Calculated properties

| compound | case | method | remark | C-13 isotropic hyperfine constant (A_iso) on the maximum-spin atom, charge state -2 [MHz] |
|---|---|---|---|---|
| Si-site vacancy in the interface region of SiO2 on a 4H-SiC(1-100) substrate | 2.8 Å into the 4H-SiC from interface 1, at a site bonded to 4 C | hybrid DFT (HSE06) | one site in one model; this method missed its lab check | 62.7 |